Computed values

* the reaction Al(iPr-amd)Cl2* → Al(iPr-amd)Cl* + Cl* on Al/Cu-terminated θ-CuAl2(101), iPr-amd: N,N'-diisopropylacetamidinate: harmonic transition-state theory on RPBE//rev-vdW-DF2 (remark: the reactant is unbound in this method, so this means little) log₁₀ of the forward rate constant k$_{f}$ (s⁻¹) at 200 °C 11.9, log₁₀ of the forward rate constant k$_{f}$ (s⁻¹) at 300 °C 12.1, log₁₀ of the forward rate constant k$_{f}$ (s⁻¹) at 400 °C 12.2
* amorphous SiO$_{2}$ surface with 4.1 OH groups per nm², band of the antisymmetric Si-O stretch of OH bonded to Si (mixed with the bend of OH bonded to Si; one mode per cell) at the reacting site before the step O-H* + SiMe3Cl → O-SiMe3* + HCl, A$_{cell}$ = 1.5 nm²: DFT (PBEsol) (remark: not checked against measurements; one small patch, and a learned potential made the glass) surface-normal component of the infrared intensity per cell 22 km/mol
* trigonal V$_{2}$N in #162, fluorine interstitial migration, highest-D direction, (001) in-plane, exposed to HF and H$_{2}$ each at 1 bar, Henrian behavior and no compound precipitation assumed: PBEsol + harmonic transition-state theory on rescaled r²SCAN geometries and vibrations (remark: not checked against measurements; reaching this path from the most stable site may cost more) log10 permeability in atoms/(m·s) at 100 °C -24.8, log10 permeability in atoms/(m·s) at 400 °C -6.2, log10 permeability in atoms/(m·s) at 800 °C 2.6
* a Ga vacancy near the interface of pseudomorphic Al0.5Ga0.5N on GaN(0001), 1.6 Å into the Al0.5Ga0.5N from interface 1, the Ga face, (0001), of GaN against Al0.5Ga0.5N, at a site bonded to 4 N: HISS (remark: one site in one model; the defect moves or rebonds away from this site; the same calculation in HSE06 missed its lab check) Fermi level position above the GaN VBM where the stable charge state changes between +3 and 0 1.00 eV
* As-vacancy defect close to the Al$_{2}$O$_{3}$-on-InAs(001) interface (InAs termination: In), d = 2.0 Å from interface 1 on the InAs side, upper InAs (001) face with cation termination contacting Al$_{2}$O$_{3}$, 4×In coordination: HSE06 hybrid DFT (remark: one site in one model; the defect moves or rebonds away from this site) total spin magnetisation in charge state -1 0.00 μB, shortest In-In distance across the vacancy in charge state -1 2.84 Å
* 4H-SiC in #186, magnesium-silicon pair ($\mathrm{Mg_{Si}}$–$\mathrm{Si_{C}}$), quasi-cubic (k) C and Si sites, total magnetic moment 2 μ_B for q = +2 and 1 μ_B for q = +1, metastable configuration for q = +1: DD-r²SCAN + one-dimensional multiphonon theory with HSE06 coupling (remark: one charge is never the lowest (negative U); it has rearranged away from the named sites; from an extrapolated curve; other routes probably dominate; such values missed their lab check badly, and real capture can be far faster) electron trapping cross-section at 300 K, direct multiphonon mechanism, trap charge +2 before capture 4.5e-20 cm²
* Ta in Im-3m, Zr migration by the vacancy mechanism, path: the lowest for long-range travel, on Ta's site, paired with a vacancy of Ta: DFT (PBEsol) migration energy barrier 0.81 eV
* bare Rh(111), ordered monolayer of the phosphonic acid C18H39O3P (R-PO(OH)2 → RPO3H* + ½ H2, R = octadecyl), 4.02 molecules per nm², 1 per cell: r²SCAN+rVV10 on rev-vdW-DF2 geometries (remark: not checked against measurements) energy change per molecule on reaction of the gas with the uncoated surface (negative if energy is released) -3.24 eV, bare-substrate work function 5.25 eV
* CH$_{3}$CHI on the TMM-covered Ru(0001) surface (2.9 TMM nm⁻²), 1.02 nm² cell, tmm: trimethylenemethane: optB88-vdW//rev-vdW-DF2 (remark: the same calculation in rev-vdW-DF2 missed its lab check on clean surfaces) energy of formation from CH$_{4}$(g), HI(g) and H$_{2}$(g) 1.73 eV, shift in adsorption energy vs. the clean surface (positive if weaker) -0.27 eV
* baddeleyite-type HfO$_{2}$, barium-vacancy pair ($\mathrm{Ba_{Hf}}$–$\mathrm{V_{O}}$), charge -3, spin 1/2, on the O site with 3 Hf at a mean 2.08 Å, about C1 symmetry, nucleus: Hf with 6 O at 2.02 to 2.32 Å, 3.25 Å from the atom with the most spin: r²SCAN on HSE06 geometries (remark: hardly checked against measurements for such a metal; the orbital term is left out, and may be large; the isotropic part lacks core polarization) A$_{iso}$(¹⁷⁷Hf) 17.5 MHz, axial part (A∥ − A$_{iso}$)/2 of the ¹⁷⁷Hf hyperfine tensor 4.47 MHz
* AlN, layered hexagonal, buckling suppressed by constraint, cation-site dopants Zn (16.7%) and Zr (16.7%), epitaxially strained to the (0001) plane of the wurtzite phase at +3% biaxial strain, single Al$_{32}$Zn$_{8}$Zr$_{8}$N$_{48}$ SQS: HSE06 on r²SCAN+rVV10 geometries (remark: this method missed its lab check) computed VBM–CBM gap (counting any defect levels) 1.65 eV
* gaseous C3H6, name: propene: G0W0@ωB97X-D3(BJ)//ωB97X-D3(BJ) negative of the energy of occupied level 1 relative to vacuum, counted from the highest, degenerate levels grouped 10.0 eV, negative of the energy of occupied level 2 relative to vacuum, counted from the highest, degenerate levels grouped 12.7 eV, negative of the energy of occupied level 3 relative to vacuum, counted from the highest, degenerate levels grouped 13.5 eV, negative of the energy of occupied level 4 relative to vacuum, counted from the highest, degenerate levels grouped 14.7 eV, negative of the energy of occupied level 5 relative to vacuum, counted from the highest, degenerate levels grouped 14.8 eV, negative of the energy of occupied level 6 relative to vacuum, counted from the highest, degenerate levels grouped 16.2 eV
* the reaction CH3CH2CH2CH2* → CH3CH2CH2CH* + H* on Si/Ti-terminated C54-TiSi2(131) (axes a < b < c): harmonic transition-state theory on rev-vdW-DF2 (remark: this method missed its lab check on barriers) log₁₀ of the forward rate constant k$_{f}$ (s⁻¹) at 200 °C 6.4, log₁₀ of the forward rate constant k$_{f}$ (s⁻¹) at 300 °C 7.6, log₁₀ of the forward rate constant k$_{f}$ (s⁻¹) at 400 °C 8.4, log₁₀(k_−1/s⁻¹), reverse step, per site with θ = 1 for each reacting adsorbate, T = 300 °C 5.7
* wurtzite AlN, silver-for-aluminum substitution, charge state +1, 3 unpaired electrons, free-carrier scattering neglected, defect concentration 1 × 10²⁰ cm⁻³, directionally averaged: PBEsol (partly with r²SCAN force constants) + T-matrix and Boltzmann transport (remark: the same calculation in r2SCAN missed its lab check on dopants that give free carriers; the defect's scattering is probably a little low; leaves out scattering by the defect's spin or reorientation; from a small supercell, whose images affect the defect strongly) lattice thermal conductivity κ$_{L}$ at 300 K for a boundary mean free path of 20 nm 27.0 W/mK, lattice thermal conductivity κ$_{L}$ at 300 K for a boundary mean free path of 100 nm 53.4 W/mK, lattice thermal conductivity κ$_{L}$ at 300 K for a boundary mean free path of 1000 nm 79.7 W/mK
* zinc-blende GeSi in F-43m, Co on Ge's site, ordered model, neutral, 1 unpaired electron, 1e20 defects/cm³, 300 K, relaxation-time approximation: r²SCAN + T-matrix and Boltzmann transport (remark: this method missed its lab check; leaves out scattering by the defect's spin or reorientation; rough, as its electronic state depends on the k-points; the real, disordered material conducts heat much less well) frequency below which phonons contribute 50% of κ$_{L}$ 2.8 THz, MFP below which phonons contribute 50% of the lattice thermal conductivity 91 nm
* the reaction Ir(cod)(Cp)* → Ir(cyclo[CCH2CH2CHCHCH2CH2CH])(Cp)* + H* on Ir(111) precovered with 1.2 (Cp) per nm², 1.61 nm² cell, cod: 1,5-cyclooctadiene: RPBE//rev-vdW-DF2 (remark: any barrier to entering the layer is left out) apparent activation barrier, referenced to the gas-phase reactant 1.60 eV